r²SCAN+rVV10 gives triclinic C₁₂H₁₇Cl₃N₂Pd [P1̄, triclinic] a n(C 2p) per atom summed over filled states of 2.9, a carbon 2p band centre (filled states only, valence band top at zero) of -4.98 eV, a n(Cl 3p) per atom summed over filled states of 5.4 and a chlorine 3p band centre (filled states only, valence band top at zero) of -1.91 eV.
r²SCAN+rVV10 predicts that triclinic I₁₀OsY₆ [P1̄, triclinic] has a n(Y 4d) per atom summed over filled states of 2.0, an yttrium 4d band centre (filled states only, valence band top at zero) of -2.94 eV, a n(Os 5d) per atom summed over filled states of 7.0, an osmium 5d band centre (filled states only, valence band top at zero) of -2.10 eV, a n(I 5p) per atom summed over filled states of 5.3 and an iodine 5p band centre (filled states only, valence band top at zero) of -4.06 eV.
r²SCAN gives orthorhombic La₃OPd [Pnma, orthorhombic] a n(O 2p) per atom summed over filled states of 4.8 and a band center ε_2p − E_F of occupied O states of -5.04 eV.
r²SCAN+rVV10 predicts that triclinic C₁₂H₃₀Cl₂N₂NiO₆ [P1̄, triclinic] has a n(C 2p) per atom summed over filled states of 2.8, a carbon 2p band centre (filled states only, valence band top at zero) of -5.90 eV, a n(O 2p) per atom summed over filled states of 4.7, an oxygen 2p band centre (filled states only, valence band top at zero) of -4.95 eV, a n(Cl 3p) per atom summed over filled states of 5.6 and a chlorine 3p band centre (filled states only, valence band top at zero) of -1.92 eV.
r²SCAN gives CuInSeS [I212121] a n(Cu 3d) per atom summed over filled states of 9.8, a copper 3d band centre (filled states only, valence band top at zero) of -1.77 eV, a n(In 5s) per atom summed over filled states of 1.0, an indium 5s band centre (filled states only, valence band top at zero) of -6.85 eV, a n(In 5p) per atom summed over filled states of 1.5 and a n(Se 4p) per atom summed over filled states of 4.7.
r²SCAN predicts that orthorhombic IrZn₆ [Cmmm, orthorhombic] has a n(Ir 5d) per atom summed over filled states of 8.6, a band center ε_5d − E_F of occupied Ir states of -2.80 eV, a n(Zn 3d) per atom summed over filled states of 10 and a band center ε_3d − E_F of occupied Zn states of -7.59 eV.
r²SCAN+rVV10 gives triclinic C₆H₇IN₂S [P1̄, triclinic] a n(S 3p) per atom summed over filled states of 4.3, a sulfur 3p band centre (filled states only, valence band top at zero) of -1.64 eV, a n(I 5p) per atom summed over filled states of 5.7 and an iodine 5p band centre (filled states only, valence band top at zero) of -0.73 eV.
r²SCAN+rVV10 predicts that trigonal ordered Cs₀.₅K₁.₅NaBi [P3m1, trigonal] has a n(Cs 5p) per atom summed over filled states of 6.0, a cesium 5p band centre (filled states only, valence band top at zero) of -9.56 eV, a n(K 3p) per atom summed over filled states of 6.0, a potassium 3p band centre (filled states only, valence band top at zero) of -14.96 eV, a n(Bi 6s) per atom summed over filled states of 1.8 and a bismuth 6s band centre (filled states only, valence band top at zero) of -9.13 eV.
r²SCAN gives orthorhombic AgAu₂Zn₃ [Cmmm, orthorhombic] a n(Ag 4d) per atom summed over filled states of 9.9, a band center ε_4d − E_F of occupied Ag states of -5.40 eV, a n(Au 5d) per atom summed over filled states of 9.8, a band center ε_5d − E_F of occupied Au states of -5.18 eV, a n(Zn 3d) per atom summed over filled states of 10 and a band center ε_3d − E_F of occupied Zn states of -7.92 eV.
r²SCAN predicts that tetragonal AlNiPtRh [I4̄m2, tetragonal] has a n(Al 3p) per atom summed over filled states of 2.2 and a band center ε_3p − E_F of occupied Al states of -4.35 eV.
r²SCAN+U predicts that monoclinic AlCrF₆Ga [C2, monoclinic] has a n(Ga 4s) per atom summed over filled states of 1.9, a gallium 4s band centre (filled states only, valence band top at zero) of -2.99 eV, a n(Ga 4p) per atom summed over filled states of 0.4, a gallium 4p band centre (filled states only, valence band top at zero) of -6.00 eV, a n(Al 3p) per atom summed over filled states of 0.5 and an aluminum 3p band centre (filled states only, valence band top at zero) of -7.13 eV.
r²SCAN+U predicts that Sr3YFe2O8 [Cm] has a n(Y 4d) per atom summed over filled states of 1.2, an yttrium 4d band centre (filled states only, valence band top at zero) of -2.65 eV, a n(Fe 3d) per atom summed over filled states of 5.6, an iron 3d band centre (filled states only, valence band top at zero) of -6.06 eV, a n(O 2p) per atom summed over filled states of 5.2 and an oxygen 2p band centre (filled states only, valence band top at zero) of -2.54 eV.